First-principles data

A neutral N vacancy (next to 3 Sc and 3 Y) in YScN2 [P-3m1] (48-atom cell, from the pure elements) was studied in HSE06 (remark: doubtful: it includes the strain energy of another functional's geometry), where its defect formation energy equals 3.59 eV.